r2SCAN+rVV10 predicts that the band of the rock of CH3 bonded to Si (the highest in wavenumber of 3 such; 3 modes per cell) at the reacting site before the step O-SiMe3* + ZrCl4 → O-ZrCl3* + SiMe3Cl (earlier: SiMe3(NMe2) binds at O-H and loses NMe2 as HNMe2) on Q³ α-cristobalite SiO$_{2}$(101) surface (4.9 SiOH nm⁻²) (1.6 nm² per periodic cell) (remark: such values missed their lab check in r2SCAN+rVV10) has a harmonic vibrational frequency (intensity-weighted average) of 856 1/cm and a ν̃_harm with H replaced by ²H of 753 1/cm.